| Compound | Case | Functional | Remark | Result |
|---|---|---|---|---|
| vacancy-compensated Gd-doped Pca2₁ ZrO2, Gd on 12.5% of cation sites and vacancies on 3.12% of O sites | coherently strained (111) film, 0% biaxial, disorder represented by one Zr28Gd4O62 quasirandom cell, single ferroelectric domain, 1-axis long, 3-axis parallel to the fluorite-referenced polarization | DFT-r2SCAN | not checked against measurements; a more distorted form of the stress-free polar phase is lower | piezoelectric constant e31 -0.56 C/m²; piezoelectric constant e32 -1.08 C/m²; piezoelectric constant e15 -0.01 C/m²; piezoelectric constant e24 0.82 C/m² |
| Ca/Si co-substituted wurtzite AlN with cation-site fractions of 16.7% Ca and 16.7% Si | (0001) monodomain film, in-plane biaxial strain -3%, a single quasi-random Al32Ca8Si8N48 configuration | DFT-r2SCAN | not checked against measurements | piezoelectric constant e31 -0.88 C/m²; piezoelectric constant e15 -0.57 C/m²; piezoelectric constant e31,f of a clamped film -0.92 C/m² |
| Hf0.5Zr0.5O2:(Al,Nb) in the polar Pca2₁ phase, on 12.5% and 12.5% of cation sites respectively | zero stress, single Hf12Zr12Al4Nb4O64 SQS, single domain, axis 1 ∥ long axis, axis 3 ∥ P (fluorite reference) | DFT-PBEsol | not checked against measurements | piezoelectric constant e31 -3.28 C/m²; piezoelectric constant e32 -2.09 C/m²; piezoelectric constant e15 -0.57 C/m²; piezoelectric constant e24 0.59 C/m² |
| wurtzite AlN doped with 41.7% Sc on the cation sites | (0001) monodomain film, in-plane biaxial strain 0%, a single quasi-random Al28Sc20N48 configuration | r2SCAN+rVV10 | not checked against measurements | piezoelectric constant e31 -0.79 C/m²; piezoelectric constant e15 -0.21 C/m²; piezoelectric constant e31,f of a clamped film -3.18 C/m² |
| vacancy-compensated Ba-doped Pca2₁ Hf0.5Zr0.5O2, Ba on 6.25% of cation sites and vacancies on 3.12% of O sites | coherently strained (111) film, +2% biaxial, disorder represented by one Hf15Zr15Ba2O62 quasirandom cell, single ferroelectric domain, 1-axis long, 3-axis parallel to the fluorite-referenced polarization | DFT-PBEsol | not checked against measurements; the polar phase is strongly distorted | piezoelectric constant e31 -2.02 C/m²; piezoelectric constant e32 -2.27 C/m²; piezoelectric constant e15 -0.37 C/m²; piezoelectric constant e24 0.46 C/m² |
| vacancy-compensated Ca-doped Pca2₁ Hf0.5Zr0.5O2, Ca on 3.12% of cation sites and vacancies on 1.56% of O sites | coherently strained (001) film, -2% biaxial, disorder represented by one Zr16Hf15CaO63 quasirandom cell, single ferroelectric domain, 1-axis long, 3-axis parallel to the fluorite-referenced polarization | r2SCAN+rVV10 | not checked against measurements | piezoelectric constant e31 -0.51 C/m²; piezoelectric constant e32 -1.75 C/m²; piezoelectric constant e15 0.01 C/m²; piezoelectric constant e24 0.78 C/m² |
| w-AlN:Sc with Sc at 50% of cation sites, located in every other (0001) cation plane | fully relaxed Al24Sc24N48 supercell, single-domain | DFT-PBEsol | - | piezoelectric constant e31 -0.61 C/m²; piezoelectric constant e15 -0.30 C/m²; piezoelectric constant e31,f of a clamped film -2.34 C/m² |
| polar o-Hf0.5Zr0.5O2 with 6.25% of the cations replaced by Ge | coherently strained (001) film, -3% biaxial, disorder represented by one Hf15Zr15Ge2O64 quasirandom cell, single ferroelectric domain, 1-axis long, 3-axis parallel to the fluorite-referenced polarization | r2SCAN+rVV10 | not checked against measurements | piezoelectric constant e31 -0.80 C/m²; piezoelectric constant e32 -1.73 C/m²; piezoelectric constant e15 -0.04 C/m²; piezoelectric constant e24 0.74 C/m² |
| vacancy-compensated In-doped Pca2₁ Hf0.5Zr0.5O2, In on 12.5% of cation sites and vacancies on 3.12% of O sites | zero stress, single Hf14Zr14In4O62 SQS, single domain, axis 1 ∥ long axis, axis 3 ∥ P (fluorite reference) | r2SCAN+rVV10 | not checked against measurements | piezoelectric constant e31 0.09 C/m²; piezoelectric constant e32 -1.46 C/m²; piezoelectric constant e15 0.13 C/m²; piezoelectric constant e24 0.72 C/m² |
| polar orthorhombic (Pca21) ZrO2 with Ce on 6.25% of the cation sites | (001) film at -3% biaxial strain, one quasi-random Zr30Ce2O64 cell, single domain, axis 1 the long one and 3 along the polarization as counted from fluorite | DFT-r2SCAN | not checked against measurements | piezoelectric constant e31 -0.62 C/m²; piezoelectric constant e32 -2.06 C/m²; piezoelectric constant e15 0.03 C/m²; piezoelectric constant e24 0.92 C/m² |
| vacancy-compensated Er-doped Pca2₁ Hf0.5Zr0.5O2, Er on 12.5% of cation sites and vacancies on 3.12% of O sites | zero stress, single Hf14Zr14Er4O62 SQS, single domain, axis 1 ∥ long axis, axis 3 ∥ P (fluorite reference) | DFT (LDA) | not checked against measurements | piezoelectric constant e31 0.61 C/m²; piezoelectric constant e32 -1.05 C/m²; piezoelectric constant e15 0.31 C/m²; piezoelectric constant e24 0.94 C/m² |
| wurtzite AlN with Ca on 16.7% of the cation sites and Si on 16.7% of the cation sites | stress-free, one quasi-random Al32Ca8Si8N48 cell, single domain | DFT-PBEsol | not checked against measurements | piezoelectric constant e31 -0.61 C/m²; piezoelectric constant e15 -0.38 C/m²; piezoelectric constant e31,f of a clamped film -1.04 C/m² |
| polar orthorhombic (Pca21) Hf0.5Zr0.5O2 with Ti on 6.25% of the cation sites | (001) film at -3% biaxial strain, one quasi-random Hf15Zr15Ti2O64 cell, single domain, axis 1 the long one and 3 along the polarization as counted from fluorite | r2SCAN+rVV10 | not checked against measurements | piezoelectric constant e31 -0.80 C/m²; piezoelectric constant e32 -2.00 C/m²; piezoelectric constant e15 -0.02 C/m²; piezoelectric constant e24 0.94 C/m² |
| Pca2₁ ZrO2 with 12.5% Y on cation sites and compensating vacancies on 3.12% of O sites, dopants filling adjacent cation planes perpendicular to the b axis in turn | cell and ions relaxed to zero stress, Zr28Y4O62 cell, single-domain state, 1 along the long axis, 3 along P measured from the fluorite phase | r2SCAN+rVV10 | not checked against measurements; the polar phase is strongly distorted | piezoelectric constant e31 -0.27 C/m²; piezoelectric constant e32 -1.09 C/m²; piezoelectric constant e15 0.07 C/m²; piezoelectric constant e24 0.85 C/m² |
| Ca/Nb co-substituted wurtzite GaN with cation-site fractions of 33.3% Ca and 16.7% Nb | single-domain, fully relaxed Ga24Ca16Nb8N48 supercell, one special quasi-random structure | DFT (LDA) | not checked against measurements | piezoelectric constant e31 -0.42 C/m²; piezoelectric constant e15 -0.40 C/m²; piezoelectric constant e31,f of a clamped film -1.77 C/m² |
| Pca21-phase Hf0.5Zr0.5O2 with W on 12.5% and vacancies on 6.25% of the cation sites, the vacancies compensating the dopant charge | zero stress, single Zr14Hf12W4O64 SQS, single domain, axis 1 ∥ long axis, axis 3 ∥ P (fluorite reference) | DFT-HSE06 | not checked against measurements; the polar phase is strongly distorted | piezoelectric constant e31 -2.41 C/m²; piezoelectric constant e32 -1.15 C/m²; piezoelectric constant e15 -0.39 C/m²; piezoelectric constant e24 0.08 C/m² |
| vacancy-compensated Y-doped Pca2₁ Hf0.5Zr0.5O2, Y on 18.8% of cation sites and vacancies on 4.69% of O sites | zero stress, single Hf13Zr13Y6O61 SQS, single domain, axis 1 ∥ long axis, axis 3 ∥ P (fluorite reference) | DFT (LDA) | not checked against measurements; the polar phase is strongly distorted; a more distorted form of the stress-free polar phase is lower | piezoelectric constant e31 2.58 C/m²; piezoelectric constant e32 -0.17 C/m²; piezoelectric constant e15 0.19 C/m²; piezoelectric constant e24 0.94 C/m² |
| polar Pca21 ZrO2 containing 6.25 Sr atoms per 100 cation sites and 3.12 compensating vacancies per 100 O sites (dopants successively filling adjacent cation sheets normal to [001]) | cell and ions relaxed to zero stress, Zr30Sr2O62 cell, single-domain state, 1 along the long axis, 3 along P measured from the fluorite phase | DFT-r2SCAN | not checked against measurements | piezoelectric constant e31 -1.04 C/m²; piezoelectric constant e32 -2.26 C/m²; piezoelectric constant e15 -0.20 C/m²; piezoelectric constant e24 0.65 C/m² |
| polar o-HfO2 with 6.25% of the cations replaced by Ce | coherently strained (111) film, +3% biaxial, disorder represented by one Hf30Ce2O64 quasirandom cell, single ferroelectric domain, 1-axis long, 3-axis parallel to the fluorite-referenced polarization | DFT-r2SCAN | not checked against measurements | piezoelectric constant e31 -5.47 C/m²; piezoelectric constant e32 -3.00 C/m²; piezoelectric constant e15 -0.84 C/m²; piezoelectric constant e24 0.58 C/m² |
| Pca21-phase HfO2 with Mo on 12.5% and vacancies on 6.25% of the cation sites, the vacancies compensating the dopant charge | zero stress, single Hf26Mo4O64 SQS, single domain, axis 1 ∥ long axis, axis 3 ∥ P (fluorite reference) | DFT (LDA) | not checked against measurements | piezoelectric constant e31 -2.47 C/m²; piezoelectric constant e32 -2.27 C/m²; piezoelectric constant e15 -0.39 C/m²; piezoelectric constant e24 0.65 C/m² |
| polar o-ZrO2 with 6.25% of the cations replaced by Ti | coherently strained (001) film, -3% biaxial, disorder represented by one Zr30Ti2O64 quasirandom cell, single ferroelectric domain, 1-axis long, 3-axis parallel to the fluorite-referenced polarization | DFT-PBEsol | not checked against measurements | piezoelectric constant e31 -0.71 C/m²; piezoelectric constant e32 -2.20 C/m²; piezoelectric constant e15 -0.03 C/m²; piezoelectric constant e24 1.02 C/m² |
| HfO2 in the polar orthorhombic Pca2_1 structure with Y replacing 12.5% and Si replacing 6.25% of the cations, charge-balanced by vacancies on 3.12% of the O sites | zero stress, single Hf26Y4Si2O62 SQS, single domain, axis 1 ∥ long axis, axis 3 ∥ P (fluorite reference) | DFT-PBEsol | not checked against measurements; the polar phase is strongly distorted | piezoelectric constant e31 -2.18 C/m²; piezoelectric constant e32 -1.75 C/m²; piezoelectric constant e15 -0.04 C/m²; piezoelectric constant e24 0.71 C/m² |
| wurtzite Al0.75Sc0.25N in which Be replaces 12.5% of the cations and 4.17% of the N sites are left vacant for charge compensation | single-domain, fully relaxed Al30Sc12Be6N46 supercell, one special quasi-random structure | DFT-PBEsol | not checked against measurements | piezoelectric constant e31 -0.62 C/m²; piezoelectric constant e15 -0.17 C/m²; piezoelectric constant e31,f of a clamped film -2.20 C/m² |
| Ca/Si co-substituted wurtzite GaN with cation-site fractions of 16.7% Ca and 16.7% Si | single-domain, fully relaxed Ga32Ca8Si8N48 supercell, one special quasi-random structure | r2SCAN+rVV10 | not checked against measurements | piezoelectric constant e31 -0.47 C/m²; piezoelectric constant e15 -0.32 C/m²; piezoelectric constant e31,f of a clamped film -0.73 C/m² |
| vacancy-compensated La-doped Pca2₁ Hf0.5Zr0.5O2, La on 12.5% of cation sites and vacancies on 3.12% of O sites | zero stress, single Hf14Zr14La4O62 SQS, single domain, axis 1 ∥ long axis, axis 3 ∥ P (fluorite reference) | DFT (LDA) | not checked against measurements | piezoelectric constant e31 -0.43 C/m²; piezoelectric constant e32 -1.61 C/m²; piezoelectric constant e15 0.19 C/m²; piezoelectric constant e24 0.58 C/m² |
| vacancy-compensated Be-doped Pca2₁ ZrO2, Be on 3.12% of cation sites and vacancies on 1.56% of O sites | coherently strained (111) film, 0% biaxial, disorder represented by one Zr31BeO63 quasirandom cell, single ferroelectric domain, 1-axis long, 3-axis parallel to the fluorite-referenced polarization | DFT-PBEsol | not checked against measurements | piezoelectric constant e31 -1.18 C/m²; piezoelectric constant e32 -2.61 C/m²; piezoelectric constant e15 0.19 C/m²; piezoelectric constant e24 0.88 C/m² |
| polar orthorhombic (Pca21) Hf0.5Zr0.5O2 with Sc on 12.5% of the cation sites and compensating vacancies on 3.12% of the O sites | (111) film at 0% biaxial strain, one quasi-random Hf14Zr14Sc4O62 cell, single domain, axis 1 the long one and 3 along the polarization as counted from fluorite | r2SCAN+rVV10 | not checked against measurements | piezoelectric constant e31 1.25 C/m²; piezoelectric constant e32 -1.40 C/m²; piezoelectric constant e15 0.13 C/m²; piezoelectric constant e24 0.88 C/m² |
| polar orthorhombic (Pca21) ZrO2 with Y on 9.38% of the cation sites and V on 9.38% of the cation sites | stress-free, one quasi-random Zr26Y3V3O64 cell, single domain, axis 1 the long one and 3 along the polarization as counted from fluorite | DFT-HSE06 | not checked against measurements; the polar phase is strongly distorted | piezoelectric constant e31 -2.63 C/m²; piezoelectric constant e32 -2.17 C/m²; piezoelectric constant e15 -0.63 C/m²; piezoelectric constant e24 0.82 C/m² |
| ZrO2 in the polar orthorhombic Pca2_1 structure with Gd replacing 6.25% and Si replacing 3.12% of the cations, charge-balanced by vacancies on 1.56% of the O sites | zero stress, single Zr29Gd2SiO63 SQS, single domain, axis 1 ∥ long axis, axis 3 ∥ P (fluorite reference) | DFT-HSE06 | not checked against measurements | piezoelectric constant e31 -0.77 C/m²; piezoelectric constant e32 -1.01 C/m²; piezoelectric constant e15 0.01 C/m²; piezoelectric constant e24 0.74 C/m² |
| Ca/Ta co-substituted wurtzite GaN with cation-site fractions of 25% Ca and 12.5% Ta | single-domain, fully relaxed Ga30Ca12Ta6N48 supercell, one special quasi-random structure | DFT-PBEsol | not checked against measurements | piezoelectric constant e31 -0.62 C/m²; piezoelectric constant e15 -0.37 C/m²; piezoelectric constant e31,f of a clamped film -0.86 C/m² |
| vacancy-compensated Mg-doped Pca2₁ HfO2, Mg on 9.38% of cation sites and vacancies on 4.69% of O sites | zero stress, single Hf29Mg3O61 SQS, single domain, axis 1 ∥ long axis, axis 3 ∥ P (fluorite reference) | r2SCAN+rVV10 | not checked against measurements | piezoelectric constant e31 -0.11 C/m²; piezoelectric constant e32 -0.93 C/m²; piezoelectric constant e15 0.18 C/m²; piezoelectric constant e24 0.86 C/m² |
| polar orthorhombic (Pca21) Hf0.75Zr0.25O2 with La on 12.5% of the cation sites and compensating vacancies on 3.12% of the O sites | stress-free, one quasi-random Hf21Zr7La4O62 cell, single domain, axis 1 the long one and 3 along the polarization as counted from fluorite | DFT-PBEsol | not checked against measurements | piezoelectric constant e31 -1.17 C/m²; piezoelectric constant e32 -1.51 C/m²; piezoelectric constant e15 0.10 C/m²; piezoelectric constant e24 0.53 C/m² |